Computed values

optB88-vdW//rev-vdW-DF2 run on dissociation of adsorbed CH3C(O)NCH into adsorbed CH3C(O)NC and H on Rh(111) (remark: the same calculation in rev-vdW-DF2 missed its lab check; the saddle has no imaginary mode on a rigid slab) finished: intrinsic activation energy of the surface step, from the adsorbed reactant = 0.48 eV
optB88-vdW//rev-vdW-DF2 run on Si2H6* dissociation to 2 SiH3* on Cu(111) (remark: the same calculation in rev-vdW-DF2 missed its lab check; an adsorbate has partly split; it probably has a faster way to split) finished: intrinsic activation energy of the surface step, from the adsorbed reactant = 0.05 eV